Calculations on FeIK$_2$O$_6$ (Fm$\bar{3}$m, cubic) with PBEsol+DMFT (remark: not the ground state) yield a maximum PM-phase persistent d-shell moment of 4.664 Bohr magnetons and a maximum instantaneous local moment of a d shell of 4.698 Bohr magnetons.
Calculations on La substituting for Ba in BaMg2AgGa (I4mm) (1 in 5) with BEEF-vdW (remark: doubtful: it includes the strain energy of another functional's geometry) yield an energy of substitution of -0.11 eV.
With r2SCAN+SOC, we obtain for I$_2$In (Pnna, orthorhombic) (remark: doubtful: it includes the strain energy of another functional's geometry) a heat of formation of -0.77 eV per atom.
With hybrid DFT (HSE06), we obtain for In3Ga2P2As3 (Cm) a shortest interatomic distance of 2.372 Å.
Calculations on a neutral B interstitial in Mg2IrCu3 (R-3m) (24-atom cell, from the pure elements) with DFT (LDA) yield a formation energy E$_f$ of 0.92 eV.
With DFT (r2SCAN), we obtain for the (010) surface of BeHgS2 (Pmn21) (22.9 Å film) a γ$_{surf}$ of 0.35 J/m^2.
With DFT (PBEsol), we obtain for a substitutional S impurity at the Se site in In$_2$Ni$_3$Se$_2$ (R$\bar{3}$m, rhombohedral) (1 out of 8) a N(E) within ~0.4 eV of E$_F$ of 0.498 states/eV per atom.
Calculations on a substitutional P impurity at the Si site (site 1 of 7) in Ge$_5$Si$_7$Sn$_4$ (Cm, monoclinic) (1 out of 14) with DFT (r2SCAN) yield an energy of substitution of 0.27 eV.